We ran DFT (LDA) on the (110) surface plane of monoclinic CdPb2SeTe2 (C2/m) (12.5 Å film) (remark: doubtful: it includes the strain energy of another functional's geometry) and found that its surface energy per unit area is 0.31 J/m^2.